| formula | space group | case | method | remark | a_iso(¹¹B) [MHz] | dipolar hyperfine coupling T of ¹¹B (A∥ = a_iso + 2T) [MHz] |
|---|---|---|---|---|---|---|
| h-BN | P63/mmc | Be on B's site next to a vacancy of N, at the measured lattice, charge +1, spin 1/2, about Cs symmetry, nucleus: B with 2 N at 1.38 Å, with the most spin, mean of 2 alike | HSE06 hybrid DFT | this charge is never the stable one; in a test radical the isotropic part was over 25% off the all-electron value | 92.5 | 18.0 |